First-principles data

Task: estimate the DFT (r2SCAN) result for an O atom (neighbours Ga at 1.86 Å (which has 4 O), Zn at 1.96 Å (4 O), Zn at 2.00 Å (4 O), Zn at 2.24 Å (4 O); 2.81 Å from the defect) at interstitial H (charge -1; as H on metal; nearest metals Zn at 1.6 Å, Ga at 2.0 Å, Zn at 3.0 Å, Zn at 3.1 Å and In at 3.2 Å) in amorphous InGaZnO4 with a low mass density of 5.53 g cm⁻³ (remark: such values missed their lab check; a learned potential made the glass; usually not the lowest form at this charge).
Answer: ¹⁷O quadrupolar coupling constant C_Q -2.47 MHz and EFG tensor asymmetry 0.61

Q: What does LAK on r2SCAN geometries give for an O atom (bonded to 2 In and 1 Ga; 2.52 Å from the defect) at interstitial H (charge +1; as a hydroxyl; nearest metals Ga at 2.4 Å, Zn at 2.8 Å, In at 2.8 Å, In at 3.4 Å and In at 3.5 Å) in amorphous 2:3:1 indium-gallium-zinc oxide (remark: such values missed their lab check; a learned potential made the glass)?
A: The ¹⁷O quadrupolar coupling constant C_Q is 3.43 MHz.

Q: What does transition-state theory on r2SCAN+rVV10 give for the reaction O-H* + MoO2Cl2 → O-MoO2Cl* + HCl at a full inhibitor layer of 1,3-dimethylimidazol-2-ylidene (bound by IMe + H* → C5H9N2*; 0.7 per nm²) on amorphous SiO2 film surface with an areal OH density of 4.1/nm² (cell footprint 1.45 nm², gas pressure set to 10 Pa) (remark: not checked against measurements; one patch of a glass that a learned potential made; the slab has a lower form; with estimated vibrations)?
A: The Arrhenius activation energy of the reaction from the adsorbed state at 400 °C is 1.27 eV, the log₁₀ of the Arrhenius prefactor for the surface reaction starting from the adsorbed state, in s⁻¹, at 400 °C is 13.2, the decadic logarithm of the rate coefficient in s⁻¹ for reaction out of the adsorbed state at 400 °C is 3.7, the log10 of the reverse rate constant in s⁻¹ at 400 °C is 12.2 and the log10 of the reactive sticking probability at 400 °C is -2.7.

Q: What does ωB97M-V//ωB97X-D3(BJ) give for the gas-phase dissociation SiMeCl⁻ → SiCl + CH3⁻ (remark: not checked against measurements)?
A: The dissociation energy at 0 K is 3.87 eV.

Task: estimate the rev-vdW-DF2 result for surface-bound HCOO on the (211) facet of rhodium (surface cell area 1.07 nm²).
Answer: work function at a coverage of 4.7 per nm² 4.53 eV, mean Bader charge per adsorbate at 4.7 per nm² -0.51 e, work function at a coverage of 5.6 per nm² 4.42 eV, mean Bader charge per adsorbate at 5.6 per nm² -0.51 e, work function at a coverage of 6.6 per nm² 4.21 eV and mean Bader charge per adsorbate at 6.6 per nm² -0.51 e

Q: What does r2SCAN+rVV10 give for the reaction C4H9S* + NH3 → BuSH + NH2* at a full inhibitor layer of butanethiol (bound by BuSH → C4H9S* + ½ H2; 6.1 per nm²) on clean (111) facet of Cu (1.48 nm² supercell) (remark: this method missed its lab check on layers' densities and losses)?
A: The energy change of reaction from isolated reactants to adsorbed products is 1.55 eV, the overall energy change of reaction from isolated reactants to isolated products is 2.44 eV and the E_des of the gaseous product is 0.89 eV.

Q: What does rev-vdW-DF2 with HSE06 band edges give for a chromium interstitial in 2H-molybdenum disulfide (P6_3/mmc, #194) (using elemental reference phases for the atomic chemical potentials) (remark: a lower state may be missing; not checked against measurements)?
A: The formation energy for EF in the middle of the band gap is 1.69 eV and the most stable charge state with the Fermi level at midgap is 1 e.

Task: estimate the r2SCAN ΔSCF on HSE06 geometries result for a Ga atom (bonded to 1 O at 1.90 Å and 3 N at 1.94 to 1.95 Å; 0.9 Å into the GaN from the interface at the Ga face (0001) of GaN) in a stack of Al2O3 on GaN(0001) (remark: atoms' shifts narrowly missed their lab check; one small model of the interface; the glass has partly ordered).
Answer: Ga 2p chemical shift from the average binding energy in the bulk-like region of the GaN 0.19 eV

Q: What does hybrid DFT (HSE06) give for an O vacancy near the interface of amorphous HfO2 on amorphous InGaZnO4 (1.8 Å into the amorphous HfO2 from interface 2, at a site bonded to 3 Hf, Fermi level at the VBM of amorphous InGaZnO4, against O2 molecules) (remark: one site in one model; the carrier is trapped on other atoms nearby; not converged with the cell's size; not checked against measurements)?
A: The E_form(q = 0) is 4.70 eV.

Q: What does DFT (r2SCAN) give for Cu at the (10-13)[1-210] symmetric tilt grain boundary in hcp Ru (one solute atom per 0.67 nm²) (remark: not checked against measurements; the host has moments that may be an artifact)?
A: The solute segregation energy at the fracture surface, lowest-energy site of both surfaces, relative to a substitutional site in bulk Ru (negative means attraction to the surface) is -1.32 eV.

Task: estimate the RPBE ΔSCF on r2SCAN+rVV10 geometries result for a C atom (in C3H9Si; bonded to 3 H and Si; one of 3 alike) of reacted SiHMe3 (split into C3H9Si (on O) and H (on O)) on Ir(111) with a quarter monolayer of O adsorbed at fcc hollows in a (2×2) pattern (areal coverage of 0.98 per square nanometer) (remark: not checked against measurements; other products may be lower).
Answer: core-level C 1s binding-energy shift (relative to C bonded to 3 H and Si in gaseous SiHMe3, after adding the adsorbate-free surface's work function) -0.82 eV

Task: estimate the r2SCAN+rVV10 result for anatase TiO2 with 2 Ga for Ti and 2 Cl for O in 8 formula units (lowest arrangement found, stress-free, space group P21) (remark: not checked against measurements; the anatase cell is probably only metastable).
Answer: O contribution to the valence band maximum 0.93 and Ti contribution to the conduction band minimum 0.97

Task: estimate the PBE0-D3(BJ) result for gaseous TiCl3(OEt).
Answer: Ti-Cl bond length (central atom to ligand) 2.190 Å, Ti-O bond length (central atom to ligand) 1.716 Å, IAO partial charge of the central Ti atom 1.26 e and Bader charge of the central Ti atom 2.14 e

Q: What does optB88-vdW on rev-vdW-DF2 geometries give for an ordered monolayer of the thiol C11H24S (R-SH → RS* + H*, R = undecyl, H* on a surface anion) on bare anatase TiO2(101) slab (molecules packed at 2.58 per nm², 1 to a cell) (remark: this kind of calculation missed its lab check; such changes were mostly too negative; protons moved, so the layer isn't quite the equation's product)?
A: The WF shift vs. uncoated substrate (flat-band vacuum-level step) is -1.32 eV.

Q: What does r2SCAN+rVV10//rev-vdW-DF2 give for the elementary step TaF3* → TaF2* + F* on the N-terminated (10-11) surface of ε-phase TaN (remark: the same calculation in rev-vdW-DF2 missed its lab check)?
A: The activation barrier relative to the adsorbed reactant is 0.43 eV and the ETS − E(gas-phase reactant) is -4.96 eV.

Task: estimate the harmonic transition-state theory on r2SCAN+rVV10//rev-vdW-DF2 result for the reaction NH3* + Br* → NH2* + HBr* on Si-terminated ZrSi2(021) (axes c < a < b) (remark: the same calculation in rev-vdW-DF2 missed its lab check on barriers).
Answer: log10 of the forward rate constant in s⁻¹ at 200 °C, per site at unit coverages -0.4, log10 of the forward rate constant in s⁻¹ at 300 °C, per site at unit coverages 1.9, log10 of the forward rate constant in s⁻¹ at 400 °C, per site at unit coverages 3.5 and log10 of the reverse reaction rate per site in s⁻¹ at unit coverages and 300 °C 9.4

Task: estimate the RPBE//rev-vdW-DF2 result for the formation of CH2CCH2* and C* from CH2C(C)CH2* on the Mo/N-terminated (001) facet of β-phase Mo2N.
Answer: activation barrier relative to the adsorbed reactant 2.00 eV

Q: What does r2SCAN+rVV10 give for the reaction MoCl5 → MoCl4* + Cl* at a full inhibitor layer of trichloro(propyl)silane (bound by Si(nPr)Cl3 → SiC3H7Cl2* + Cl*; 1.7 per nm²), less one molecule per cell, on clean TiN(100) surface (1.78 nm² supercell) (remark: not checked against measurements; an unconfirmed saddle; its electronic state is in doubt)?
A: The TS energy relative to separated reactants is -4.79 eV, the barrier height measured from the adsorbed state is 0.98 eV and the change in transition-state energy due to the inhibitor (inhibited − uninhibited, most favorable site on each) is 0.84 eV.

Q: What does LDA on r2SCAN+rVV10 geometries give for the 180° domain wall on the (10-10) plane in wurtzite Al0.926Mg0.037Zr0.037N (zigzag inversion domain wall IDB*, one random distribution of the alloying elements, 216 sites in the model) (remark: not checked against measurements)?
A: The σDW is 234 mJ/m² and the mean energy barrier for one-step propagation of a planar domain wall is 462 mJ/m².

Q: What does r2SCAN-D4//ωB97X-D3(BJ) give for the dipolar dissociation (DD) channel e⁻ + HNO3 → [OH]⁻ + [NO2]⁺ + e⁻ (gas phase) (parent molecule: nitric acid) (remark: not checked against measurements)?
A: The minimum energy thermochemically required for the reaction at 0 K is 10.06 eV.

Task: estimate the transition-state theory with Eckart tunneling on ωB97M-V//ωB97X-D3(BJ) result for the gas-phase reaction TiF4 + HCl → TiClF3 + HF (remark: this method missed its lab check on rates).
Answer: base-10 logarithm of the limiting high-pressure rate constant k∞ in cm³ molecule⁻¹ s⁻¹ at 100 °C -20.2, base-10 logarithm of the limiting high-pressure rate constant k∞ in cm³ molecule⁻¹ s⁻¹ at 200 °C -18.6, base-10 logarithm of the limiting high-pressure rate constant k∞ in cm³ molecule⁻¹ s⁻¹ at 300 °C -17.5 and base-10 logarithm of the limiting high-pressure rate constant k∞ in cm³ molecule⁻¹ s⁻¹ at 400 °C -16.7

Q: What does harmonic transition-state theory on RPBE//rev-vdW-DF2 give for the reaction CH3CH(CH3)CH3* → CH3CH(CH2)CH3* + H* on Al/Ni-terminated NiAl(110)?
A: The log10 of the reverse reaction rate per site in s⁻¹ at unit coverages and 300 °C is 8.2 and the log10 of the probability of reaction per surface impingement from the gas at 300 °C is -18.2.

Task: estimate the rev-vdW-DF2 result for the surface reaction SiH(ads) → H(ads) + Si(ads) on Mo(111) (remark: this method missed its lab check).
Answer: activation barrier relative to the adsorbed reactant 0.15 eV

Q: What does hybrid DFT (HSE06) give for the gallium–vacancy complex (Ga_In–Vac_In) in bixbyite indium oxide (Ia-3, #206) (charge 0, spin 1/2, on the In site with 6 O at a mean 2.19 Å and the In site with 6 O at a mean 2.19 Å, about C1 symmetry, nucleus: In with 6 O at 2.13 to 2.45 Å, 2.45 Å from the atom with the most spin)?
A: The NQCC of ¹¹⁵In is 229 MHz, the asymmetry parameter of the electric-field-gradient (EFG) tensor is 0.44, the net unpaired spin inside the atomic Voronoi polyhedron is -0.001 electrons, the s contribution to the site's PAW-sphere spin magnetisation is -0.001 electrons, the site-projected net spin of p character (PAW sphere) is -0.001 electrons and the atomic d spin population ρd (PAW sphere) is 0.001 electrons.